Computed values

CuOPTh (100) (P4/nmm), slab thickness = 11.6 Å / r²SCAN / average nearest-neighbour interatomic distance 2.299 Å / geometric slab thickness excluding atomic radii 9.972 Å / shortest interatomic distance 2.252 Å
gallium monoxide (001) (P41212), slab thickness = 6.7 Å / r²SCAN / average nearest-neighbour interatomic distance 1.857 Å / geometric slab thickness excluding atomic radii 6.249 Å / shortest interatomic distance 1.802 Å
CaO6Ra2Se (110) (Fm-3m), slab thickness = 11.7 Å / r²SCAN / average nearest-neighbour interatomic distance 2.064 Å / geometric slab thickness excluding atomic radii 11.14 Å / shortest interatomic distance 1.724 Å
Ba9Ga4 (001) (I4/m), slab thickness = 8.4 Å / r²SCAN / average nearest-neighbour interatomic distance 3.360 Å / geometric slab thickness excluding atomic radii 7.128 Å / shortest interatomic distance 3.285 Å
Al2Mo (001) (Cmcm), slab thickness = 11.0 Å / r²SCAN / average nearest-neighbour interatomic distance 2.599 Å / geometric slab thickness excluding atomic radii 9.304 Å / shortest interatomic distance 2.580 Å
Al3CoTa2 (10-10) (P63/mmc), slab thickness = 13.2 Å / PBEsol / average nearest-neighbour interatomic distance 2.553 Å / geometric slab thickness excluding atomic radii 11.92 Å / shortest interatomic distance 2.414 Å
B2 RhGa (Pm-3m), (110) surface, 6.4 Å film / r²SCAN / average nearest-neighbour interatomic distance 2.559 Å / geometric slab thickness excluding atomic radii 4.431 Å / shortest interatomic distance 2.511 Å
Al2CuSc3, slab model of the (101) surface, film thickness ~12 Å, {310}-oriented with respect to the parent cubic axes, Mg in place of the outermost Al / PBEsol / average nearest-neighbour interatomic distance 2.807 Å / vertical height h between the lowest and highest atoms 12.04 Å / dNN between a substituted site and the rest of the film 3.040 Å
MoMnIrSi (F-43m), (110) surface, 6.3 Å film / r²SCAN (remark: doubtful) / average nearest-neighbour interatomic distance 2.543 Å / geometric slab thickness excluding atomic radii 4.563 Å / shortest interatomic distance 2.507 Å
C4MoTi2W (010) (C2/m), slab thickness = 6.1 Å / r²SCAN / average nearest-neighbour interatomic distance 2.055 Å / geometric slab thickness excluding atomic radii 4.628 Å / shortest interatomic distance 1.992 Å
Cl4KOOs (C2/m), two-dimensional (2D) nanosheet, 1-layer / r2SCAN+D3(BJ) / average nearest-neighbour interatomic distance 2.319 Å / vertical height h between the lowest and highest atoms 3.328 Å / length of lattice vector a 3.678 Å / unit cell dimension b 7.236 Å
Hg2MgTe3 (100) (Cmc21), slab thickness = 6.9 Å / HSE06 / average nearest-neighbour interatomic distance 2.768 Å / geometric slab thickness excluding atomic radii 4.873 Å / shortest interatomic distance 2.740 Å
Ir8Rh (100) (I4/mmm), slab thickness = 8.1 Å / r²SCAN / average nearest-neighbour interatomic distance 2.596 Å / geometric slab thickness excluding atomic radii 6.522 Å / shortest interatomic distance 2.572 Å
SrZn2In (R3m), (11-20) surface, 6.6 Å film / r²SCAN / average nearest-neighbour interatomic distance 2.791 Å / geometric slab thickness excluding atomic radii 4.604 Å / shortest interatomic distance 2.494 Å
Co2PtTe6 (11-20) (P-31m), slab thickness = 13.4 Å / r²SCAN / average nearest-neighbour interatomic distance 2.512 Å / geometric slab thickness excluding atomic radii 12.05 Å / shortest interatomic distance 2.418 Å
Cl6MnSnTl2 (11-20) (R-3), slab thickness = 11.1 Å / r²SCAN (remark: not the ground state) / average nearest-neighbour interatomic distance 2.627 Å / geometric slab thickness excluding atomic radii 10.30 Å / shortest interatomic distance 2.369 Å